Simulation summary

We ran PET-OMat-S (machine-learned potential) on CrBiO3 (R-3c, #167) (remark: not the ground state; without LO-TO splitting) and found that its highest phonon wavenumber at q = 0 (without LO–TO splitting) is 664 cm⁻¹.

We ran DFT (LDA) on Ir2SnGeTe8 (P-1) (remark: doubtful: it includes the strain energy of another functional's geometry) and found that its mixing energy relative to IrSnTe4 and IrGeTe4 in the C2/m structure is 5.632 meV per atom.